La5AlO9 (R3) / MACE-MPA-0 (machine-learned potential) (remark: without LO-TO splitting) / highest zone-center phonon: 632 cm⁻¹